α-cristobalite SiO2(101) with 4.9 OCH3 per nm², reaction OMe* + SiMe3(NMe2) → NMe2* + SiMe3(OMe) (SiMe3(NMe2) = (dimethylamino)trimethylsilane), 1.63 nm² cell, gas at 10 Pa | transition-state theory on HSE06-D3(BJ)//r²SCAN+rVV10 (remark: r2SCAN+rVV10 missed its lab check on sticking probabilities; a lower, reacted state exists) | lg(r_net / s⁻¹) per site, competing pathways excluded, T = 150 °C -23.2 | lg(r_net / s⁻¹) per site, competing pathways excluded, T = 250 °C -19.7 | lg(r_net / s⁻¹) per site, competing pathways excluded, T = 350 °C -17.3 | lg(r_net / s⁻¹) per site, competing pathways excluded, T = 450 °C -15.5
dissociation of an isolated TaH₂F₃ molecule into TaH₂F₂ and F⁻ upon capture of a free electron | PBE0-D3(BJ)//ωB97X-D3(BJ) (remark: not checked against measurements) | thermodynamic threshold (T = 0 K) 2.46 eV
gas-phase dissociation AlMe2(OH) → AlMe2 + OH | PBE0-D3(BJ)//ωB97X-D3(BJ) (remark: not checked against measurements) | D_0 5.37 eV
silicon (100) surface (2×1) whose dimers each carry one hydrogen atom and one OH group, with all the groups on the same side of the row, C atom (in C7H6O; bonded to H, O and C, and to Si of the surface) of reacted benzaldehyde (inserted into a surface Si-Si bond), coverage = 0.85/nm2 | r²SCAN+rVV10 (remark: other products may be lower) | bond length d(C-H) 1.10 Å | bond length d(C-O) 1.42 Å | carbon–carbon bond length 1.50 Å | d(C–Si_surf) 1.94 Å | height above the topmost non-hydrogen atom of the adsorbate-free surface 0.0 Å
low-density non-crystalline InGaZnO₄ (mass density 5.53 g/cm³), O atom (bonded to 1 Ga and 2 Zn; 3.63 Å from the defect) at an O vacancy (charge +2; the missing O was bonded to 2 Ga and 2 Zn; nearest metals Zn at 2.1 Å, Ga at 2.3 Å, Ga at 2.4 Å, Zn at 2.4 Å and Ga at 2.9 Å) | LAK on r²SCAN geometries (remark: such values missed their lab check; a learned potential made the glass) | NQCC C_Q for ¹⁷O 5.02 MHz
the gas-phase dissociative ionization e⁻ + BCl2(NMe2) → BCl(NMe2) + Cl⁺ + 2 e⁻ | ωB97M-V//ωB97X-D3(BJ) (remark: not checked against measurements) | thermodynamic threshold (T = 0 K) 18.23 eV
gas-phase dissociative ionization e⁻ + BMe2(OSiMe3) → BMe2 + OSiMe3⁺ (rearranged) + 2 e⁻ | B2GP-PLYP-D3(BJ)//ωB97X-D3(BJ) (remark: not checked against measurements) | thermodynamic threshold (T = 0 K) 12.34 eV
initially bare cubic TaN(100), after adsorbing 20.8 O per nm², 0.77 nm² cell | r²SCAN+rVV10 (remark: a rebuilt layer, which a real surface needn't reach; r2SCAN+rVV10's magnetism here may be an artefact; the slab may be too thin; the starting surface has a lower form) | pre-modification mean Bader charge of surface Ta that becomes bonded to 1 added O 1.94 e | mean net atomic charge (Bader) after modification, surface Ta with 1 added O neighbours 2.41 e | initial mean bond distance to back-bonded N neighbors, intact bonds, for surface Ta that takes up 1 added O 2.191 Å | post-modification average Ta–N back-bond distance (unbroken bonds) at surface Ta sites with 1 added O 2.199 Å
outward diffusion of O at the Si-terminated MnP-type RhSi(011) surface, axes b < a < c, 1.3 O atoms/nm², from its most stable site 2.15 to 4.3 Å deep to that up to 2.15 Å deep | BEEF-vdW on rescaled rev-vdW-DF2 geometries (remark: not checked against measurements; a whole plane shifted sideways, so it may depend on the slab's size) | overall barrier height excluding zero-point energy 0.12 eV
organosilicate glass (SiCOH) with two methyl groups to three Si (modelled as Si27C18O45H54), reaction Si-CH3 + H2 → Si-H + CH4 of one molecule with one Si-CH3 bond, at one 1.83 Å bond picked as typical, with the attacked Si bonded to 3 O and 1 C, and the leaving C to 3 H and 1 Si at angles of 109°, 111° and 112° to the bond | r²SCAN on r²SCAN+rVV10 geometries (remark: the same calculation in r2SCAN+rVV10 missed its lab check on reaction energies; the glass is a bond-switching model) | energy of reaction (referenced to the free gas and pristine glass, with the byproduct desorbed to the gas phase, negative when favorable) -0.20 eV
Si-H bond cleavage in Si(SiH₃)F₂-H (Si cluster model) by aqueous F⁻, 3 extra explicit H2O, [etchant] = 1 M, associative pathway | ωB97M-V/C-PCM//B3LYP-D4 (remark: this method missed its lab check) | Gibbs free energy of the reactant complex relative to the separated reactants at 25 °C 25.5 kJ/mol | Gibbs energy of the first transition state relative to the separated reactants (Si-F forms and Si-O forms, 25 °C) 70.8 kJ/mol | free energy ΔG of the reaction intermediate referenced to infinitely separated reactants (adduct, 25 °C) 6.8 kJ/mol | G_TS2 − ΣG(isolated reactants) at 25 °C (cleavage of the Si–H bond accompanied by 3 H transfers) 69.4 kJ/mol | G(product complex) − G(separated reactants) at 25 °C -115.2 kJ/mol
bare (101̄0) face of AlN, C atom (bonded to 2 H, O and C) of intact adsorbed EtOH, coverage = 1.08/nm2 | r²SCAN+rVV10 (remark: at best metastable, as a reacted form is lower) | bond length d(C-H) 1.09 Å | bond length d(C-O) 1.46 Å | carbon–carbon bond length 1.51 Å | height above the topmost non-hydrogen atom of the adsorbate-free surface 2.7 Å
atomic chlorine adsorbed on the Ge(100)-(2×1) surface with one OH and one H per dimer, all OH groups on the same side of the dimer row, adsorbate loading of 0.78 per nm² | r²SCAN+rVV10 (remark: a self-trapped state could be lower; the gap nearly closes, so it's sensitive to the cell and method) | net Bader charge of the adsorbate -0.71 e | ΔE_vac on adsorption 0.86 eV | absolute net spin population of the adsorbate from Hirshfeld analysis 0.03 μB
gas-phase reaction MoOF4 + HOSiH2OSiH2OH → Mo(OSiH2OSiH2OH)(OH)F4, path: proton relay through the neighboring OH; second reactant: a molecular model of a pair of neighbouring silanols; surface modeled: silica | ωB97M-V//ωB97X-D3(BJ) (remark: not checked against measurements; the direct proton transfer may be lower) | ΔH‡ (298 K, singlet path, vs. separated reactants) 48.6 kJ/mol
vacuum-separated HfO₂ (011) slab containing 8 cation planes and constructed from the non-centrosymmetric orthorhombic structure (space group Pca2_1), polar axis ∥ c, H₂O adsorbed on both sides (1 per side per 37 Å² cell), the positive side losing 1 H⁺ per cell to the negative side | r²SCAN+rVV10 (remark: not checked against measurements) | average bond distance in metal layer 1 counting from the positively polarised surface 2.074 Å | average bond distance in metal layer 2 counting from the positively polarised surface 2.126 Å | average bond distance in metal layer 3 counting from the positively polarised surface 2.134 Å | average bond distance in metal layer 4 counting from the positively polarised surface 2.132 Å | average bond distance in metal layer 5 counting from the positively polarised surface 2.131 Å | average bond distance in metal layer 6 counting from the positively polarised surface 2.129 Å
cobalt cluster containing 5 atoms, supported on tantalum(110), most stable cluster geometry obtained, surface reaction not included | RPBE (remark: the same calculation in r2SCAN+rVV10 missed its lab check; its magnetic state differs between methods) | energy released per atom when isolated adatoms aggregate into the cluster (positive if exothermic) -0.04 eV | dissociation energy for loss of one atom as an isolated adatom 0.03 eV | excess energy per atom relative to the bulk metal 0.02 eV | mean adsorption energy per atom relative to free atoms (positive = exothermic) 4.33 eV | dissociation energy into adsorbed 3-atom and 2-atom clusters 0.14 eV